Computed values

## β-ZrF4 (-111) surface, ligand transfer F* + SiHCl(CH3)2 → Cl* + SiHF(CH3)2, which hands Cl to a top Zr atom (originally bonded to 6 F), surface area of 1.80 nm² per cell
r2SCAN+rVV10 results
interatomic Cl-Zr distance in the activated complex (bond made by the reaction): 2.56 angstrom
interatomic Si-F distance in the activated complex (bond made by the reaction): 1.96 angstrom
r(Si-Cl) at the TS, bond broken: 2.43 angstrom
r(F-Zr) at the TS, bond broken: 2.06 angstrom
lower bound for the TS imaginary mode (magnitude): 177 cm⁻¹